Simulation summary

AlIrNbTe5 (P2_1/m, No. 11) was studied in r²SCAN+rVV10, where its volume per atom equals 27.8 Å3/atom.

CaF6Si (Fm-3m, No. 225) was studied in HSE, where its calculated Eg^dir equals 9.77 eV.

Cu4O4SSe (P-1, No. 2) was studied in r²SCAN+rVV10, where its volume per atom equals 12.8 Å3/atom.

Within r²SCAN, CaBi2SiO6 (Cmc21) is found to have a total magnetic moment per atom of 0.00 μB per atom.

The (011) surface of ThC (Cmcm) was studied in r²SCAN, where its surface energy per unit area equals 0.95 J/m^2.

GaTiSbO6 (P21212) was studied in r²SCAN+rVV10, where its volume per atom equals 10.6 Å3/atom.

NaFe4As12 (Im-3) was studied in r²SCAN, where its volume per atom equals 17.0 Å3/atom.

Within r²SCAN+U, As2NiO4 (P4_2/mbc, No. 135) is found to have a maximum altermagnetic splitting ΔE_max of 0.16 eV, a mean altermagnetic band splitting of 0.024 eV and an altermagnetic (AM) stabilisation energy ΔE = min(E_non-AM) − min(EAM) of 3.0 meV per magnetic atom.

Within r²SCAN+rVV10, AuSbTeSe (P3m1) is found to have a total magnetic moment per atom of 0.00 μB per atom.

Within r²SCAN, Mn3Pd(212) (P-4m2, No. 115) is found to have a surface energy per unit area of 1.75 J/m^2.

SrYO2 (P21/m) was studied in r²SCAN, where its total magnetic moment per atom equals 0.01 μB per atom.

ZrSe4 (P21) was studied in r²SCAN+rVV10, where its volume per atom equals 24.4 Å3/atom.

Within r²SCAN+rVV10, Ge2S5 (C2) (no spin) is found to have a ΔHf of -0.31 eV/atom.

Within r²SCAN+U+rVV10, Cl6Cs2Mo (Fm-3m, No. 225) is found to have a ρ of 3.60 g/cm^3 and an E_compound − E_competing phases of -61 meV atom⁻¹.

Within r²SCAN, Mo2Mn3Si (P63/mmc) is found to have a total magnetic moment per atom of 0.00 μB per atom.

Within HSE, Cu2Ni5O8 (P4/mnc, No. 128) is found to have an average altermagnetic spin splitting (HSE06) of 0.020 eV.